We ran RPBE+D4 on diffusive transport of tungsten in the bulk of ruthenium (remark: the same calculation in r2SCAN missed its lab check) and found that its migration barrier of the pair of substitutional W and a vacancy on Ru sites is 2.44 eV.